| compound | method | remark | thermochemical reaction threshold ΔE(0 K) [eV] |
|---|---|---|---|
| gas-phase dissociative ionization e⁻ + Pt(CO)3(PMe3) → Pt(CO)2(PMe3)⁺ + CO + 2 e⁻ | PBE0-D3(BJ)//ωB97X-D3(BJ) | not checked against measurements | 7.82 |